Formula, System, Method, Remark, Average bond length for the stretching mode [Å]
"bare α-quartz SiO2(0001), closed by siloxane bridges", "band of the antisymmetric Si-C stretch of CH3 bonded to Si (mixed with the rock of CH3 bonded to Si; one mode per cell) at the reacting site after the step SiMe3(NMe2) → SiMe3* + NMe2*, 1.4 nm² cell", rev-vdW-DF2, the product may have lower forms, 1.874